First-principles data

| compound | symmetry | theory | result |
|---|---|---|---|
| Ag2HgIrF8 | P2/m | DFT (r2SCAN) | electron effective mass along the b axis 27 mₑ; effective electron mass m*_e (∥ [101]) 29 mₑ |
| MoO2(TeO3) | Cc | DFT (r2SCAN) | electron mass parallel to the c-axis 1.7 mₑ; electron effective mass along the b axis 2.0 mₑ; electron effective mass perpendicular to the bc plane 47 mₑ |